DFT results

Compound & Space group & System & Functional & Remark & Result & experiment \\
\hline
AgP2 & P21/c & - & PBE & - & calculated smallest direct gap 0.657 eV & - \\
ordered ZnS0.6Se0.4 & R3m & shear strain of +1.5% between the [11-20] and [1-100] directions & LDA & - & electron band mass 0.14 mₑ & - \\
BaCaHf2O6 & Fm-3m & - & SevenNet-0 (machine-learned potential) & - & B0 166 GPa & - \\
spinel CdGa2O4 & - & biaxial ε∥ = +0.5%, (001) plane & MACE-MPA-0 (machine-learned potential) & - & strain energy per atom 0.230 meV/atom; avg. in-plane stress (+ = tension) 0.619 GPa & - \\
HfNbCN & P4/mmm & on the lattice of TiNbCN & rev-vdW-DF2 & - & average DOS within approximately ±0.2 eV of the Fermi level 0.317 states/eV per atom; Fermi-surface average of vF 8.679 10⁵ m/s & - \\
TaOS & Pmn21 & - & PBEsol & - & average DOS within approximately ±0.2 eV of the Fermi level 0.525 states/eV per atom & - \\
Sc2Ge2Te5 & P3m1 & P3m1 order with 36% unlike pairs & r2SCAN & doubtful: it includes the strain energy of another functional's geometry & ΔE vs. P-3m1 order 1.037 meV/atom & - \\
Fe3Co2Ni & Cmmm & -1.5% [100] uniaxial strain & PET-OMat-S (machine-learned potential) & - & atomic volume 11.4 Å3/atom & - \\
AgAlB4C4 & P2/m & -0.5% uniaxial strain along [001] & PBE & - & calculated smallest direct gap 0.442 eV & - \\
ordered Hf0.25Zr0.75O2 & Pmm2 & +1.6% biaxial strain parallel to (100), zero out-of-plane strain & PBE & without LO-TO splitting & highest phonon wavenumber at q = 0 (without LO–TO splitting) 662 cm^-1 & - \\
NaLiAg2Te2 & P-3m1 & - & PBE & - & calculated smallest direct gap 0.531 eV & - \\
SnGe3Si2N8 & Pm & biaxial ε∥ = +1%, (010) plane & PBE & - & strain energy per atom 2.795 meV/atom; avg. in-plane stress (+ = tension) 3.729 GPa & - \\
ordered Sn0.75Ge0.25Se & - & 2D sheet & PBE & doubtful & electron affinity 3.44 eV & - \\
Cd2SnS2Se & Imm2 & - & LDA & - & average DOS within approximately ±0.2 eV of the Fermi level 0.168 states/eV per atom & - \\
NbSe2 & - & 2D sheet & PBE+rVV10L & - & WF 4.93 eV & - \\
CuSe & - & sheet & HSEsol & doubtful: this k-mesh is coarse for a metal & WF 6.17 eV & - \\
C14 TiMn2 & - & - & LDA & - & average DOS within approximately ±0.4 eV of the Fermi level 1.341 states/eV per atom & - \\
half-Heusler HfCoBi & - & - & PET-OMat-S (machine-learned potential) & - & B0 119 GPa & - \\
YLuO3 & P3m1 & - & PBE & - & density 7.833 g/cm3; ⟨dNN⟩ 2.246 Å; cell parameter a 3.618 Å; cell parameter along the c axis 5.833 Å; mean Y-site bond distance (CN = 4) 2.247 Å & - \\
Co4Pd3Ni & Amm2 & - & LAK & - & average DOS within approximately ±0.2 eV of the Fermi level 0.742 states/eV per atom; spin polarisation in the vicinity of the Fermi level -68.26 %; maximum spin magnetic moment on a single atom 2.090 μB & - \\
PtV2O6 & Cmmm & - & PBE+U & - & ΔHf -1.96 eV atom⁻¹ & - \\
K2SbNbO6 & Fm-3m & - & PBEsol & - & B0 179 GPa & - \\
AlV & P-6m2 & biaxial ε∥ = +0.75%, (0001) plane & PBEsol & - & cell parameter a 2.751 Å; cell parameter along the c axis 4.363 Å; density 4.525 g/cm3; ⟨dNN⟩ 2.698 Å; shortest Al–neighbor distance in the first coordination shell 2.698 Å; d_max from Al to its first coordination shell 2.751 Å & - \\
ordered In0.5Al0.5N & I-42d & - & BLYP & - & calculated E_gap 1.49 eV & In0.5Al0.5N (alloy, wurtzite, P63mc): optical gap 2.56 eV (film, sputtered on sapphire, degenerate n-type 10^20-10^21 cm-3, Burstein-Moss shifted) \\